Calculated properties

With HSE06@PBE, we obtain for a (110) slab of SnZnSb2 (~9 Å thick, outermost Sb replaced by As) a calculated energy gap of 0.72 eV.
With PBEsol, we obtain for S substituting for Cl in LiCl in R-3m (under +1% of biaxial strain in the (111) plane, 12.5% S) a lattice constant a of 3.614 Å and an average bond length at the dopant site (6 nearest neighbors) of 2.546 Å.
With WC, we obtain for an ordered Hf0.5Zr0.5Si(010) slab in P21/m (d_slab = 7.6 Å) a density of states N(E) averaged over approximately EF ± 0.2 eV of 0.474 states/eV per atom.
Calculations on a two-dimensional structure of GeCrTe3 with HSE06 yield a calculated widest gap in the density of states around EF of 1.186 eV, a calculated E_gap (HOMO-LUMO) of 1.186 eV and a highest spin moment of any atom of 3.446 Bohr magnetons.